Compound & Space group & Case & Theory & Remark & E$_{surf}$ [J m-2] \\
\hline
(110) Rh$_5$Ti$_4$Sc surface & P4/mmm, no. 123 & 8.4 Å film & PET-MAD-S 1.6 (machine-learned potential) & - & 1.80 \\
(110) ordered Sn$_{0.5}$Ge$_{0.5}$O$_2$ surface & I4$_1$md, no. 109 & 9.2 Å film & rev-vdW-DF2 & doubtful: it includes the strain energy of another functional's geometry & 1.22 \\
(110) In$_2$AgCa$_3$ surface & P4/mmm, no. 123 & 13.1 Å film & PBEsol & - & 0.70 \\
MgIrP & P21/c & (010) surface, 10.3 Å film & PET-MAD-S 1.6 (machine-learned potential) & - & 1.46 \\
(10$\bar{1}$0) VCo surface & P6$_3$/mmc, no. 194 & 4.1 Å film & MEAM (force field) & - & 2.37 \\
(001) AlTi$_3$ surface & Pmmn, no. 59 & 10.1 Å film & LDA & doubtful: it includes the strain energy of another functional's geometry & 2.22 \\
(10$\bar{1}$0) IrLi$_2$Si$_3$ surface & P6$_3$/mmc, no. 194 & 4.3 Å film & vdW-DF2 & doubtful: it includes the strain energy of another functional's geometry & 0.66 \\
Sr4CaTe5 & I4/mmm & (110) surface, 9.8 Å film & LDA & doubtful: it includes the strain energy of another functional's geometry & 0.43 \\